SrMgO$_{2}$ in #62; MACE-MPA-0 (machine-learned potential); energy of formation: -2.8 eV/atom
SrAl$_{2}$TiO$_{6}$ in #121; DFT (PBE) (remark: doubtful: it includes the strain energy of another functional's geometry); energy of formation: -2.8 eV/atom
ZrGe$_{2}$SiO$_{8}$ in #12; DFT-LDA; energy of formation: -2.6 eV/atom
InGaCl$_{2}$Br$_{2}$ in #12; DFT-LDA (remark: doubtful: it includes the strain energy of another functional's geometry); energy of formation: -1.0 eV/atom
Ni$_{2}$B in #140; DFT (PBE) (remark: doubtful: it includes the strain energy of another functional's geometry); energy of formation: -0.3 eV/atom; vs experimental value: formation enthalpy = -63.8 kJ/mol, or -0.22 eV/atom (tetragonal, 298 K)
YAlN$_{2}$ in #156; revPBE (remark: doubtful: it includes the strain energy of another functional's geometry); energy of formation: -1.1 eV/atom
Mo4AlSe8 in F-43m; DFT (PBE) (remark: doubtful: it includes the strain energy of another functional's geometry); energy of formation: -0.6 eV/atom
Eu$_{2}$Zr$_{2}$Si$_{3}$Sb$_{5}$ in #115; PBE+U; energy of formation: -0.5 eV/atom